First-principles data

We ran r2SCAN on HSE06 geometries on a Te-vacancy complex in diamond cubic Si (charge -1, spin 1/2, about Cs symmetry, nucleus: Si with 4 Si at 2.36 Å, 4.0 Å from the atom with the most spin, mean of 2 alike) and found that its site spin magnetisation (Voronoi-cell integration) is 0.013 electrons.